First-principles data

## Rh₂Si (No. 62), r2SCAN cell and atomic positions, with c > a > b
r2SCAN with spin–orbit coupling results
product ρλ of resistivity and mean free path (constant mean free path, along a): 16.4 ×10⁻¹⁶ Ω m²
product ρλ of resistivity and mean free path (constant mean free path, along b): 16.4 ×10⁻¹⁶ Ω m²
product ρλ of resistivity and mean free path (constant mean free path, along c): 12.6 ×10⁻¹⁶ Ω m²
product ρλ of resistivity and mean free path (constant mean free path, from the conductivity's mean over directions): 14.9 ×10⁻¹⁶ Ω m²